Computed values

As$_2$O$_3$ (arsenic trioxide) (P321, trigonal) by HSE06+D3 => ΔE$_f$ -1.11 eV per atom; vs observed: As2O3 (phase not stated): formation enthalpy -656.8 kJ/mol
ErOs2Si2 (I4/mmm) by r2SCAN => ΔE$_f$ -0.78 eV per atom
ZnFeInO$_4$ (R3m, rhombohedral) by r2SCAN+U => ΔE$_f$ -1.78 eV per atom
BiMn4O3(SeO3)3 (P1) by r2SCAN+U => ΔE$_f$ -1.44 eV per atom